First-principles data

[r²SCAN+rVV10] clean Mo(110) surface, MoCl5 adsorbed on a full inhibitor layer of hexafluoroacetylacetone (enol) (bound by Hhfac → C5HO2F6* + ½ H2; 2.6 per nm²), supercell area of 1.54 nm² (remark: the adsorbed precursor has a lower state, perhaps behind a barrier): d(Cl_mol···F_inh), shortest = 3.13 Å, vertical position of the precursor's Mo atom relative to the topmost non-hydrogen atom of the unperturbed layer, positive above = 1.9 Å, total Bader charge of the adsorbed molecule = -0.27 e